Simulation summary

gas-phase reaction SiH3(nBu) → SiH2 + butane
functional: ωB97M(2)//PBE0-D3(BJ)
remark: the same calculation in ωB97M-V missed its lab check
ΔH^‡(298 K), single step: 297.1 kJ mol⁻¹

silyl-transfer reaction ScCl3 + Si2H6 → Sc(SiH3)Cl2 + SiH3Cl in the gas phase
functional: PBE0-D3(BJ)//ωB97X-D3(BJ)
remark: not checked against measurements; the saddle lies below the separated products
activation enthalpy at 298 K relative to the separated reactants on the singlet surface: 82.0 kJ mol⁻¹

the gas-phase reaction InMe2(StBu) → InMe2(SH) + Me2C=CH2
functional: PBE0-D3(BJ)
remark: not checked against measurements
ΔH^‡(298 K), single step: 228.3 kJ mol⁻¹
ΔS‡ (298 K, 1 bar), one step: 36 J/(mol K)

gas-phase reaction Zn(dmap)2 + H2O → Zn(OH)(dmap) + Hdmap, dmap: 1-dimethylamino-2-propoxo
functional: CCSD(T)//PBE0-D3(BJ)
remark: not checked against measurements; the saddle lies below the separated products; the reactants first form a complex; the barrier from the reactants' complex may be much higher
ΔH‡ (298 K), one step, relative to separated reactants: -32.8 kJ mol⁻¹

gas-phase reaction GeCl3(NEtMe) → GeHCl3 + MeN=CHMe
functional: PBE0-D3(BJ)
remark: not checked against measurements
ΔH^‡(298 K), single step: 263.2 kJ mol⁻¹
ΔS‡ (298 K, 1 bar), one step: -4 J/(mol K)

the gas-phase silylation Ru(C2H5)Cp(CO)2 + SiH4 → Ru(C2H5)(SiH3)(CO)2 + CpH
functional: ωB97M-V//ωB97X-D3(BJ)
remark: not checked against measurements
activation enthalpy at 298 K relative to the separated reactants on the singlet surface: 182.4 kJ mol⁻¹

gas-phase reaction GaMe2(iBu) → GaHMe2 + Me2C=CH2
functional: r2SCAN-D4//PBE0-D3(BJ)
remark: the same calculation in ωB97M-V missed its lab check
ΔH^‡(298 K), single step: 106.9 kJ mol⁻¹

gas-phase reaction Ti(iBu)Cl3 → TiHCl3 + Me2C=CH2
functional: CCSD(T)//PBE0-D3(BJ)
remark: not checked against measurements; the saddle lies below the separated products
ΔH^‡(298 K), single step: 112.0 kJ mol⁻¹

gas-phase reaction SiH3(NEt2) + HF → SiH2F(NEt2) + H2
functional: ωB97M-V//PBE0-D3(BJ)
remark: not checked against measurements; the barrier from the reactants' complex may be much higher
ΔH‡ (298 K), one step, relative to separated reactants: 93.1 kJ mol⁻¹
Gibbs free energy of activation at 298 K and 1 bar (one step, relative to separated reactants): 139 kJ mol⁻¹
Gibbs free energy of activation at 500 K and 1 bar (one step, relative to separated reactants): 171 kJ mol⁻¹
Gibbs free energy of activation at 700 K and 1 bar (one step, relative to separated reactants): 202 kJ mol⁻¹

gas-phase reaction MoCl5 + B(OH)(OSiH3)2 → Mo(OB(OSiH3)2)Cl4 + HCl, second reactant: a molecular model of boron's hydroxyl; surface modeled: silica
functional: r2SCAN-D4//ωB97X-D3(BJ)
remark: not checked against measurements
activation enthalpy ΔH‡ at 298 K for the doublet pathway from isolated reactants: 14.6 kJ mol⁻¹

the gas-phase ligand exchange TiBr4 + Si2H6 → TiHBr3 + SiH3SiH2Br
functional: PBE0-D3(BJ)//ωB97X-D3(BJ)
remark: not checked against measurements
activation enthalpy at 298 K relative to the separated reactants on the singlet surface: 100.8 kJ mol⁻¹

gas-phase reaction TiCl4 + H2 → TiHCl3 + HCl
functional: PBE0-D3(BJ)
remark: not checked against measurements; the saddle lies below the separated products
ΔH‡ (298 K), one step, relative to separated reactants: 162.6 kJ mol⁻¹
activation entropy ΔS‡ at 298 K and 1 bar, elementary step, referenced to the isolated reactants: -95 J/(mol K)